First-principles data

Calculations on a Ga-site vacancy neighboring Fe at the Ga position (V_Ga–Fe_Ga) in α-GaN (charge -3, spin 5/2, about C1 symmetry, nucleus: Ga with 4 N at 1.85 to 1.99 Å, 3.14 Å from the atom with the most spin) with r2SCAN on HSE06 geometries yield a ⁶⁹Ga quadrupole coupling constant of -25.6 MHz and a spin density integrated over the atom's Voronoi cell of 0.024 electrons.
With HSE06, we obtain for vanadium at the Ga position in InGaZnO4 [P2/m, No. 10] (Ga and Zn ordered in rows, charge +1, spin 1/2, about Cs symmetry, nucleus: Ga with 4 O at 1.85 to 1.87 Å, 3.23 Å from the atom with the most spin) a ⁶⁹Ga quadrupole coupling constant of 6.65 MHz, a η_EFG of 0.41 and a spin density integrated over the atom's Voronoi cell of 0.000 electrons.
With PBEsol on HSE06 geometries, we obtain for an oxygen–gallium divacancy (V_O–V_Ga) in monoclinic Ga2O3 (charge 0, spin 1/2, on the Ga site with 4 O at a mean 1.84 Å and the O site with 3 Ga at a mean 1.91 Å, about Cs symmetry, nucleus: Ga with 6 O at 1.96 to 2.03 Å, part of the defect, 3.67 Å from the atom with the most spin) a ⁶⁹Ga quadrupole coupling constant of 18.0 MHz and a spin density integrated over the atom's Voronoi cell of -0.001 electrons.